First-principles data

crystal	space group	expt.	functional	result
CaRh2B2	Fddd, no. 70	-	r²SCAN+rVV10	volumetric mass density 6.23 g/cc; atomization energy per atom 5.97 eV per atom; N(E_F) 0.159 per eV per atom
La4Si2O7Se3	I41/amd, no. 141	density 5.753 g/cm³ (tetragonal, calculated from X-ray cell)	r2SCAN	volumetric mass density 5.71 g/cc; energy relative to competing phases -6 meV/atom; atomization energy per atom 6.44 eV per atom
KNaBa4C12H7	P3m1, no. 156	-	r2SCAN	volumetric mass density 3.40 g/cc; energy relative to competing phases 21 meV/atom; atomization energy per atom 5.00 eV per atom; N(E_F) 0.12 per eV per atom
TlAgUS3	Cmcm, no. 63	-	r²SCAN+rVV10	volumetric mass density 7.34 g/cc; energy relative to competing phases -30 meV/atom; atomization energy per atom 4.54 eV per atom
TaPt2	Pnma, no. 62	-	r2SCAN	volumetric mass density 19.90 g/cc; atomization energy per atom 7.21 eV per atom; N(E_F) 0.421 per eV per atom
CsAsO3	P21/c, no. 14	-	r²SCAN+rVV10	volumetric mass density 4.32 g/cc; energy relative to competing phases -12 meV/atom; atomization energy per atom 4.20 eV per atom
Pr3SbSe3	R3c	-	r2SCAN	volumetric mass density 6.72 g/cc; energy relative to competing phases 37 meV/atom
TiNi	I41/amd	TiNi (phase not stated): density 6.45 g/cm³ (near-equiatomic alloy)	r2SCAN	volumetric mass density 6.40 g/cc; energy relative to competing phases 104 meV/atom; atomization energy per atom 4.96 eV per atom; N(E_F) 0.89 per eV per atom